We ran PBEsol on orthorhombic In₂GaAsSb₂ (Imm2) (+3.6% biaxial strain in (010), no Poisson relaxation) (remark: without LO-TO splitting) and found that its top optical phonon is 198 cm-1.
When rhombohedral zirconium tungsten nitride (ZrWN₂) (R-3m) is calculated with r2SCAN, the density of states within about 0.2 eV of the Fermi level is 0.453 states/eV per atom and the mean Fermi velocity is 6.181 10⁵ m/s.
We ran PBE on rutile iron(II) fluoride (P4₂/mnm) (shear strain of +2.25% between the [110] and [001] directions) and found that its lowest optical phonon at the zone centre (negative if imaginary) is 81.64 cm⁻¹.
When trigonal rubidium silver chloride (RbAgCl₂) (P-3m1) is calculated with PBE+D3(BJ) (remark: without LO-TO splitting), the top optical phonon is 179 cm-1.